First-principles data

[r2SCAN] orthorhombic Sc2ZrAuCu2Al3 in #38: electron-phonon coupling constant λ = 0.414, electrons' mean free path at 300 K = 4.291 nm